DFT results

We ran DFT (r2SCAN) on an O vacancy in monoclinic hafnium zirconium oxide (HfZrO4) [Pc] (O position, neighbour shell 2 Hf + 2 Zr averaging 2.19 Å, spin moment 1 μB at q = +1, 0 μB at q = 0, metastable at q = +1) (remark: such values missed their lab check) and found that its E_rel (q = +1, from the q = 0 geometry) is 0.91 eV, its HR factor, q = +1, starting at the q = 0 geometry is 27, its energy of the effective phonon mode at charge +1, 1D configuration coordinate for the +1/0 transition is 26 meV, its E_rel (q = 0, from the q = +1 geometry) is 0.87 eV, its HR factor, q = 0, starting at the q = +1 geometry is 25 and its energy of the effective phonon mode at charge 0, 1D configuration coordinate for the +1/0 transition is 27 meV.
We ran DFT (r2SCAN) on O vacancy in amorphous In–Ga–Zn–O with a cation ratio In:Ga:Zn of 1:4:1 (site average, O bonded to 2×Ga + 1×Zn) (remark: a learned potential made the glass; not checked against measurements) and found that its energy relative to the mean O site, charge state +2 is 0.10 eV.
We ran DFT (r2SCAN) on wurtzite Al0.67Sc0.33N with Ca on 8.33% of the cation sites and Si on 8.33% of the cation sites (stress-free, one quasi-random Al24Sc16Si4Ca4N48 cell, single domain) (remark: not checked against measurements) and found that its e33 is 2.28 C/m2, its e31 is -0.61 C/m2, its e15 is -0.25 C/m2 and its effective piezoelectric stress coefficient e31,f of a clamped film is -2.04 C/m2.
When MoP [P-6m2] (WC-type structure, in tension along [10-10], other stresses relaxed) is calculated with DFT (r2SCAN), the lateral strain ε_lat normal to the plane containing the load axis and [-12-10] at 15% longitudinal tensile strain is -3.7 %, the lateral strain ε_lat normal to the plane containing the load axis and [-12-10] at 17.5% longitudinal tensile strain is -4.6 %, the lateral strain ε_lat normal to the plane containing the load axis and [-12-10] at 18.4% longitudinal tensile strain is -5.1 %, the lateral strain ε_lat normal to the plane containing the load axis and [-12-10] at 20% longitudinal tensile strain is -5.8 % and the lateral strain ε_lat normal to the plane containing the load axis and [-12-10] at 22.5% longitudinal tensile strain is -7.8 %.
We ran r2SCAN+rVV10//rev-vdW-DF2 on the reaction Ti(CH3CH(CH3)O)4(g) + 2 SiH3N(CH3)2(g) → TiSi2(s) + 4 CH3C(CH3)O(g) + 2 CH3NCH2(g) + 6 H2(g) (remark: this method missed its lab check, putting depositions too far uphill) and found that its ΔE_elec of reaction is 9.09 eV, its Gibbs free energy of reaction at 200 °C and 1 bar partial pressure of each gas is 1.90 eV, its Gibbs free energy of reaction at 300 °C and 1 bar partial pressure of each gas is 0.65 eV and its Gibbs free energy of reaction at 400 °C and 1 bar partial pressure of each gas is -0.61 eV.
We ran transition-state theory on r2SCAN+rVV10 on tetrakis(ethylmethylamido)hafnium adsorbed on a full inhibitor layer of butanethiol (bound by BuSH + OH* → C4H9S* + H2O; 3.3 per nm²), less one molecule per cell, on amorphous HfO2 with 6.7 OH per 100 Å² of surface (lateral cell area 1.19 nm², under 10 Pa of gas) (remark: not checked against measurements; one patch of a glass that a learned potential made; with estimated vibrations) and found that its log10(θ) at adsorption-desorption equilibrium for the intact molecule, 250 °C, reactions ignored is -6.5.
When a freestanding 0.68 nm thick membrane with (110) surface orientation, made of cubic Ir [Fm-3m] (5 atomic planes, ordered array of 9.5 O adatoms per nm² on the upper surface, at 300 K, current flow in the [1-10] direction) is calculated with PBEsol + non-self-consistent spin-orbit coupling on rescaled r2SCAN geometries (remark: not checked against measurements; for the clean film: functionals differ widely on its moments), the ballistic conductance normalized to the clean-film value in the same crystallographic direction is 0.852.
We ran BEEF-vdW on rev-vdW-DF2 geometries on an ordered monolayer of the thiol C8H18S (R-SH → RS* + H*, R = octyl, H* on a surface anion) on bare GaN(10-10) (3.04 molecules per nm², 1 per cell) (remark: not checked against measurements) and found that its per-molecule reaction energy ΔEr (from the uncoated surface and gaseous reactant, ΔEr < 0 favorable) is -2.94 eV.
When the ligand-elimination step MoH* + H* → Mo* + H2* on Mo(110) is calculated with optB88-vdW//rev-vdW-DF2 (remark: this method puts whole depositions too far uphill), the reaction energy at infinite separation of the adsorbed species is 0.81 eV.
When the 14 O atoms (those within 4 Å of the defect) at an O vacancy (charge +2; the missing O was bonded to 3 In and 1 Zn; nearest metals Zn at 2.5 Å, In at 2.6 Å, In at 2.7 Å, In at 2.7 Å and In at 3.0 Å) in amorphous In-Zn oxide (In:Zn = 5:1) is calculated with DFT (r2SCAN) (remark: not checked against measurements; a learned potential made the glass; without the cell's charged background, about 0.2 eV higher per unit of positive charge), the average O 1s XPS binding-energy shift (initial-state approximation, referenced to the same atoms without the defect) is 0.34 eV.
When a Zn atom (neighbours O at 1.94, 2.15 and 2.26 Å; H at 1.62 Å; nearest metal Zn at 2.80 Å; 1.34 Å from the defect) at an O vacancy holding one H (charge 0; as H on metal; the missing O was bonded to 1 In and 2 Zn; nearest metals Zn at 1.3 Å, Zn at 2.1 Å, In at 2.1 Å, Ga at 3.1 Å and Zn at 3.7 Å) in low-density non-crystalline InGaZnO4 (mass density 5.53 g/cm³) is calculated with DFT (r2SCAN) (remark: a learned potential made the glass; it may ionize in a larger cell; this form is never the stable one in HSE06), the s-orbital spin population in the atom's PAW sphere is 0.015 electrons, the p component of the local spin magnetization in the PAW sphere is 0.027 electrons and the net spin of d character in the atom's projector augmented-wave sphere is 0.014 electrons.
When a free-standing (10-10) film of 3 cation layers cut from hexagonal (P-3m1) La2O3 (indices in the a, b, c = 3.9, 3.9, 6.1 Å setting, adsorbate-free) is calculated with r2SCAN+rVV10 (remark: not checked against measurements; the k-mesh can miss a band edge), the ionisation potential averaged over the two faces is 4.99 eV, the depth of the conduction band minimum below the vacuum level, averaged over both faces is 1.79 eV and the calculated band gap (counting any surface states) is 3.2 eV.
When perovskite SrTiO3 with 1 Sr replaced by La and 1 Ti by Al in a supercell of 4 formula units (lowest arrangement found, (001) film clamped to the lattice of SrMoO3, space group P1, pseudocubic axes a ≤ b) is calculated with r2SCAN+rVV10 (remark: not checked against measurements; for one orientation of the dopants), the a-axis lattice constant is 3.961 Å, the cell parameter along the b axis is 3.961 Å, the lattice constant c is 3.804 Å, the V/Z is 59.68 Å3 and the average cation–anion–cation bond angle between linked octahedra is 169.5 deg.
We ran PBEsol ΔSCF on HSE06 geometries on an O atom (bonded to 2 Si at 1.64 to 1.68 Å with an angle of 143°; 5.7 Å from the defect's centre; 0.1 Å into the Si0.75Ge0.25 from the Si0.75Ge0.25/SiO2 interface at the channel's upper face) at interstitial H (charge -1; 1.4 Å into the amorphous SiO2 from the Si0.75Ge0.25/SiO2 interface at the channel's upper face) in a stack of HfO2/SiO2 gate stack on Si0.75Ge0.25(001) biaxially strained to Si (remark: atoms' shifts narrowly missed their lab check; one small model of the interface; the alloy is an ordered stand-in; includes this model's interface dipole) and found that its O 1s XPS peak shift on the binding-energy scale, measured from the mean position inside the defect-free amorphous SiO2 covering the top of the channel is -1.28 eV, its initial-state part of the O 1s shift (relative to the mean line inside the amorphous SiO2 on the channel's upper face without the defect) is -0.21 eV and its final-state (screening) part of the O 1s shift (relative to the mean line inside the amorphous SiO2 on the channel's upper face without the defect) is -1.07 eV.
When MoF6 adsorbed on a full inhibitor layer of bis(dimethylamino)dimethylsilane (bound by SiMe2(NMe2)2 → SiC4H12N* + C2H6N*; 1.1 per nm²), less one molecule per cell, on bare TiN(100) surface (1.78 nm² supercell) is calculated with r2SCAN+rVV10 (remark: not checked against measurements), the molecular adsorption energy (negative if bound) is -5.85 eV.
When NbOI2-structured monolayer NbOBr2 (at +4% strain along the metal-oxygen chain axis with the other axis held, relaxed from a polar start) is calculated with DFT (PBEsol) (remark: not checked against measurements), the 2D stress along the metal-oxygen chain axis (positive if tensile) is 2.93 N/m and the 2D stress along the halogen-bridged axis (positive if tensile) is 0.23 N/m.
We ran r2SCAN+rVV10 on a T-phase (P42/nmc) ZrO2 (101) film with 5 layers of metal ions and vacuum on both sides (indexing cell 3.6 Å × 3.6 Å × 5.2 Å, H2O uptake of 6 per 45 Å² per side) (remark: not checked against measurements) and found that its cation layer 1–2 spacing (surface layer = 1, avg. of both sides) is 2.988 Å and its cation layer 2–3 spacing (surface layer = 1, avg. of both sides) is 2.973 Å.
We ran PBEsol on rescaled r2SCAN geometries on a free-standing 1.12 nm thick (111) film of RuAl [Pm-3m] (13 atomic layers, both faces Al-terminated, 300 K, current along [1-21]) (remark: not checked against measurements) and found that its width-normalized ballistic conductance at ΔEF = -0.2 eV is 12.3 G₀/nm, its width-normalized ballistic conductance at ΔEF = -0.1 eV is 11.2 G₀/nm, its width-normalized ballistic conductance at ΔEF = +0.1 eV is 9.00 G₀/nm and its width-normalized ballistic conductance at ΔEF = +0.2 eV is 7.65 G₀/nm.
When the yttrium–indium neutral-atom pair in isolation (sign convention: + for a positive In end, state: lowest found) is calculated with scalar-relativistic r2SCAN, the dipole at 2.2 Å internuclear separation is -2.58 D, the dipole at 2.4 Å internuclear separation is -1.57 D and the dipole at 2.6 Å internuclear separation is -1.80 D.
We ran DFT (r2SCAN) on an O atom (bonded to 1 Ga and 3 Zn; 3.19 Å from the defect) at an O vacancy holding one H (charge -1; as H on metal; the missing O was bonded to 2 Ga and 2 Zn; nearest metals Ga at 1.1 Å, Ga at 1.7 Å, Zn at 2.5 Å, Ga at 3.2 Å and Zn at 3.4 Å) in amorphous Ga-Zn mixed oxide with a molar Ga-to-Zn ratio of 2:1 (remark: such values missed their lab check; a learned potential made the glass; metals trap two of the electrons, and in HSE06 such forms are almost never as stable as charge +1; includes a lasting rearrangement of the glass) and found that its C_Q(¹⁷O) is 3.74 MHz and its electric field gradient asymmetry parameter is 0.82.
When the intermediate in the aqueous cleavage of the Si-C bond of Si(OH)3-C(SiH3)3 (a cluster model of SiC or SiCO) by OH⁻ (3 further explicit waters, etchant at 1 mol/L, associative path; at this point: adduct) is calculated with ωB97M-V/SMD//B3LYP-D4, the Si(central)–C(leaving) Wiberg index is 0.65, the IAO charge on the central Si atom is 1.77 e and the q_IAO(leaving C) is -1.44 e.
We ran HSE06-D3//r2SCAN+rVV10 on GeH4 on the (0001) face of β-Si3N4 with surface densities of 6.0 nm⁻² F and 6.0 nm⁻² NH (associative (non-dissociative) adsorption at 0.67 nm⁻²) (remark: not checked against measurements) and found that its adsorption energy (negative if bound) is -0.32 eV.
When an O atom (bonded to 1 In and 2 Ga at 1.88 to 2.06 Å) in amorphous In-Ga mixed oxide with a molar In-to-Ga ratio of 1:2 (defect-free, melt-quenched sample 1) is calculated with LAK on r2SCAN geometries (remark: such values missed their lab check; a learned potential made the glass), the C_Q(¹⁷O) is 3.94 MHz.
When an O atom (bonded to 3 Ga and 1 Zn; 2.57 Å from the defect) at an O vacancy (charge 0; the missing O was bonded to 2 Ga and 1 Zn; nearest metals Ga at 1.5 Å, Ga at 1.6 Å, Zn at 2.0 Å, Zn at 2.7 Å and Zn at 3.6 Å) in amorphous Ga-Zn mixed oxide with a molar Ga-to-Zn ratio of 1:2 is calculated with DFT (r2SCAN) (remark: such values missed their lab check; a learned potential made the glass), the C_Q(¹⁷O) is -2.99 MHz and the electric field gradient asymmetry parameter is 0.55.